First-principles data

According to VASP (PBEsol, Makov-Payne), threefold vacancy in HfO2, 4 nm on 1 nm of SiO2 with a dipole of +0.4 V has a binding energy of 0.000 eV, a log10 of the threshold drift in mV of 1.69, a log10 of the gate leakage in A/cm² of -2.78 and a log10 of the telegraph noise in µV of 3.28.